{"compound": "PuSi3", "space_group": "Pm-3m, No. 221", "method": "HISS", "remark": "not the ground state; doubtful", "isotropic Poisson ratio (VRH)": 0.118, "polycrystalline longitudinal elastic wave velocity v_l [km s⁻¹]": 5.407, "aggregate shear-wave velocity V_S [km s⁻¹]": 3.559, "elastic-constant Debye temperature T_D [K]": 454.0}
{"compound": "AlIn4N3As2", "space_group": "Cm, No. 8", "method": "HSE06", "volume [Å3/atom]": 18.4}
{"compound": "HgZn7S7Se", "space_group": "P3m1", "method": "Stillinger-Weber (force field)", "remark": "without LO-TO splitting", "highest Γ-point phonon frequency [cm^-1]": 467}
{"compound": "SnInAl2Cu2Sc2", "space_group": "Cmmm, No. 65", "method": "HSE06", "softest optical mode frequency at q = 0 (negative if unstable) [cm^-1]": 53.72}
{"compound": "VZrHf2Se8", "space_group": "C2/m, No. 12", "method": "rev-vdW-DF2", "mean V-site bond distance (CN = 6) [Å]": 2.563}
{"compound": "CoCrTa2", "space_group": "P4/mmm, No. 123", "method": "OFR2", "volume [Å3/atom]": 14.1}
{"compound": "Pd2NpGe2", "space_group": "I4/mmm, No. 139", "method": "HISS", "remark": "doubtful: it relaxed to a cell whose proportions differ from the given one's by over 8%", "calculated band gap [eV]": 0.00}
{"compound": "hexagonal La2O3", "space_group": "P-3m1, No. 164", "method": "r²SCAN+SOC", "average electron effective mass [mₑ]": 1.33}